TASK gives near-interface H interstitial in nitrided SiO2/4H-SiC on the polar faces (in amorphous SiO2, 3.5 Å from interface 1 (nitrided SiO2 on Si-face 4H-SiC(0001)), bonded to 1 C for q = +1 and 1 Si for q = -1) (remark: one site in one model; its depth differs with its charge; the same calculation in HSE06 missed its lab check) a (+1/-1) charge transition level above the VBM of 4H-SiC of 2.32 eV.